Cu2In2Te3S(001) surface (C2), a half layer of Te termination above Cu, from the bulk band edges by HSE => ionization energy 5.4 eV
iron mononitride(331) surface (F-43m), a half layer of N termination above a half layer of Fe and N, from the bulk band edges by r²SCAN => ionization energy 5.1 eV
chalcopyrite ZnGeSb2(101) surface, a half layer of Sb termination above Zn, Sb and Ge, from the bulk band edges by HSE => ionization energy 4.3 eV
PbSn3Te4(010) surface (Cmmm), PbSnTe2 termination above Sn2Te2, from the bulk band edges by HSE => ionization energy 3.8 eV
lithium orthotantalate(100) surface (P2/c), a half layer of Li termination above 2 O, from the bulk band edges by HSE => ionization energy 6.8 eV
SrCrF4(101) surface (I4/mcm), F termination above Sr, from the bulk band edges by HSE => ionization energy 4.6 eV
BaAl2Se4(011) surface (Cccm), 2 Se termination above BaAl2, from the bulk band edges by r2SCAN+rVV10 => ionization energy 6.4 eV
Ca2PtO4 (Pbam), (110) surface, ending in Ca over O, from the bulk band edges by r²SCAN => ionization energy 3.1 eV
TlNdTe2(10-14) surface (R-3m), Te termination above TlNd, from the bulk band edges by r2SCAN+rVV10 (remark: 4f levels left out) => ionization energy 4.1 eV
MnGeO4 (Cmmm), (100) surface, ending in O over MnGeO2, from the bulk band edges by r2SCAN+U => ionization energy 8.0 eV
YAgZrS4(110) surface (Imma), a half layer of Ag termination above S, from the bulk band edges by r²SCAN => ionization energy 5.5 eV
Y3CuSiS7(10-10) surface (P63), S termination above S and Y, from the bulk band edges by r²SCAN => ionization energy 5.8 eV